Calculated properties

At the transition-state theory on optB88-vdW//r2SCAN+rVV10 (no better than guessing on published processes) level, the initial uptake of (1-ethyl-1,4-cyclohexadiene)(ethylbenzene)ruthenium after the inhibitor 3-hexyne (100 Pa; a full layer wherever it stays) on bare Ru(0001) vs. methylated a-SiO2 as a SiOCH model (2.8 nm⁻² Si-CH3, 1.4 nm⁻² OH) (precursor pressure at the surface 10 Pa) (remark: r2SCAN+rVV10 missed its lab check on sticking probabilities; first steps on ideal surfaces, not a film's selectivity; one patch of a glass that a learned potential made; the limits are for a further step that takes 1 s or no time; the slab may have a lower form; this approach missed its lab check on selectivity; uptake on Ru(0001) is rough; uptake on SiOCH may be too low) shows a lower limit of log10 of the uptake-rate ratio Ru(0001)/SiOCH at 150 °C of -80.0, a lower limit of log10 of the uptake-rate ratio Ru(0001)/SiOCH at 250 °C of -64.3, a lower limit of log10 of the uptake-rate ratio Ru(0001)/SiOCH at 350 °C of -53.6, an upper end of the range of log10(rate on Ru(0001) / rate on SiOCH) for uptake at 150 °C of -78.0, an upper end of the range of log10(rate on Ru(0001) / rate on SiOCH) for uptake at 250 °C of -60.1 and an upper end of the range of log10(rate on Ru(0001) / rate on SiOCH) for uptake at 350 °C of -48.8. At the r2SCAN with semicore states level, an O atom (bonded to 4 In at 2.11 to 2.40 Å) in a-In–Ga–Zn–O with cation ratio In:Ga:Zn = 4:1:1 (pristine, quenched model 3) (remark: such values missed their lab check; a learned potential made the glass) shows a NQCC C_Q for ¹⁷O of 2.90 MHz.